DFT results

RhCl(CO)(a) → RhCl(a) + CO(a) on the rhodium (100) surface | RPBE//rev-vdW-DF2 (remark: this method puts whole depositions too far uphill) | reaction energy at infinite separation of the adsorbed species -0.09 eV
the reaction OH* → H* + O* on Ir(100) | RPBE//rev-vdW-DF2 (remark: not checked against measurements) | reaction energy at infinite separation of the adsorbed species 0.07 eV
AlHF2* → AlHF* + F* on the Al-terminated NiAl(100) surface | optB88-vdW//rev-vdW-DF2 (remark: this method puts whole depositions too far uphill) | reaction energy at infinite separation of the adsorbed species -0.02 eV